Simulation summary

1. an intermediate of the gas-phase ligand exchange MoI4 + BH3 → MoHI3 + BH2I, triplet, with both the old and the new bonds: ωB97X-V r(B–I) for the bond made in the reaction 2.23 angstrom, Mayer bond index of the B-I bond that the reaction creates 0.90
2. gaseous BI2: PBE0-D3(BJ) B-L bond length (L bound through I) 2.087 angstrom, IAO net atomic charge on the central boron atom -0.32 e, Bader charge of the central B atom 0.45 e
3. reaction intermediate of TiI4 + BH3 → TiHI3 + BH2I (ligand exchange, gas phase), singlet, with both the reactant and the product bonds: ωB97X-D3(BJ) r(B–I) for the bond made in the reaction 2.24 angstrom, Mayer bond index of the B-I bond that the reaction creates 0.84
4. gaseous BI2⁺, singlet, cation of: boron diiodide: ωB97X-D3(BJ) B(center)–I(ligand) distance 1.962 angstrom, θ(I–B–I) 180 deg
5. reaction intermediate of TiI4 + BCl3 → TiClI3 + BCl2I (ligand exchange, gas phase), singlet, with both the reactant and the product bonds: ωB97X-D3(BJ) r(B–I) for the bond made in the reaction 2.31 angstrom, Mayer bond index of the B-I bond that the reaction creates 0.78
6. an intermediate of the gas-phase ligand exchange MoO2I2 + BH3 → MoH(O)2I + BH2I, singlet, with both the old and the new bonds: ωB97X-D3(BJ) r(B–I) for the bond made in the reaction 2.29 angstrom, Mayer bond index of the B-I bond that the reaction creates 0.77